Simulation summary

1. Si(100)-(2×1), with one OH and one H on each dimer, and every OH on the same side of the row, band of the scissor of CH2 bonded to C and N (mixed with the antisymmetric deformation of CH3 bonded to C; antisymmetric deformation of CH3 bonded to N; 2 modes per cell) at the reacting site after the step O-H* + Hf(NEtMe)4 → O-Hf(NEtMe)3* + HNEtMe, 1.2 nm² cell: r2SCAN+rVV10 (remark: not checked against measurements; this method's intensities are noisy on Si and Ge, and weak ones by twofold or more; the product may have lower forms) out-of-plane IR intensity per cell 0.9 km/mol